Calculated properties

Q: What does vdW-DF give for FePd3Ag [Cmcm]?
A: The mean density of states in a window of roughly ±0.2 eV centred on E_F is 0.604 states/eV per atom, the DOS spin polarization near E_F is -53.96 % and the maximum site-projected spin moment is 3.284 Bohr magnetons.

Q: What does HSE06 hybrid DFT give for Zr7AlN2 [Fm-3m]?
A: The mean density of states in a window of roughly ±0.2 eV centred on E_F is 0.739 states/eV per atom, the modulus of rigidity (Hill average) is 57.71 GPa, the aggregate Young's modulus Y (VRH) is 153.4 GPa, the elastic modulus C11 is 228.1 GPa, the elastic modulus C12 is 109.6 GPa and the elastic modulus C44 is 56.71 GPa.

Q: What does HSEsol give for Al₂W₃Ni [C2] (at 8 GPa)?
A: The mean density of states in a window of roughly ±0.2 eV centred on E_F is 0.445 states/eV per atom.

Q: What does HSE06 hybrid DFT give for NpAu₂Ge₂ [I4/mmm] (remark: not the ground state)?
A: The mean density of states in a window of roughly ±0.2 eV centred on E_F is 0.654 states/eV per atom, the DOS spin polarization near E_F is 73.45 % and the maximum site-projected spin moment is 3.875 Bohr magnetons.

Task: estimate the DFT-LDA result for 1T-hafnium ditelluride (+0.75% shear strain between [1-100] and [11-20]).
Answer: mean density of states in a window of roughly ±0.2 eV centred on E_F 0.303 states/eV per atom, Fermi-surface average of v_F 5.574 10⁵ m/s, E(ε) − E(0) 0.179 meV atom⁻¹ and tangential stress 0.272 GPa

Q: What does r²SCAN+SOC give for Zr₂InN MAX phase (-0.5% uniaxial strain along [0001])?
A: The mean density of states in a window of roughly ±0.2 eV centred on E_F is 0.405 states/eV per atom, the E(ε) − E(0) is 0.205 meV atom⁻¹ and the uniaxial stress σ (positive in tension) is -0.870 GPa.

Q: What does LAK give for FeIr₆Cu [P4/mmm] (-2.4% uniaxial strain along [110])?
A: The mean density of states in a window of roughly ±0.2 eV centred on E_F is 0.876 states/eV per atom, the DOS spin polarization near E_F is -6.08 % and the maximum site-projected spin moment is 3.322 Bohr magnetons.

Task: estimate the DFT (PBEsol) result for FeNbF₆ [Fm3̄m] (at 1.5 GPa).
Answer: mean density of states in a window of roughly ±0.2 eV centred on E_F 0.579 states/eV per atom, DOS spin polarization near E_F -100 % and maximum site-projected spin moment 3.494 Bohr magnetons

Q: What does HISS give for Pt₂Ni₂Ru₃Rh [I4mm]?
A: The mean density of states in a window of roughly ±0.2 eV centred on E_F is 0.571 states/eV per atom.

Task: estimate the r2SCAN meta-GGA result for pentacopper silicide [C2/m].
Answer: mean density of states in a window of roughly ±0.2 eV centred on E_F 0.273 states/eV per atom

Q: What does HSE03 give for RuIr₃ [Pm3̄m] (on the lattice of ZrIr3)?
A: The mean density of states in a window of roughly ±0.2 eV centred on E_F is 0.805 states/eV per atom and the Fermi-surface average of v_F is 7.332 10⁵ m/s.

Task: estimate the HSE06 hybrid DFT result for TaW2Ti4Cu2 [C2/m].
Answer: mean density of states in a window of roughly ±0.2 eV centred on E_F 0.713 states/eV per atom

Q: What does DFT (PBEsol) give for LaCd₂SiN [Cmcm]?
A: The mean density of states in a window of roughly ±0.2 eV centred on E_F is 0.255 states/eV per atom.

Task: estimate the r²SCAN+rVV10 result for Co₂Ag₃Al₃ [P4/mmm] (at 2.5 GPa).
Answer: mean density of states in a window of roughly ±0.2 eV centred on E_F 0.355 states/eV per atom, DOS spin polarization near E_F -16.63 % and maximum site-projected spin moment 1.175 Bohr magnetons

Task: estimate the TASK result for Cr2Hf2C3 [R3m] (+1% biaxial strain in the (10-10) plane) (remark: doubtful: the average over energy may be far from the value at the Fermi level itself, and can even change the other way).
Answer: mean density of states in a window of roughly ±0.2 eV centred on E_F 0.217 states/eV per atom

Q: What does r²SCAN+rVV10 give for TiPtTe₄ [P2/m] (at 6 GPa)?
A: The mean density of states in a window of roughly ±0.2 eV centred on E_F is 0.525 states/eV per atom.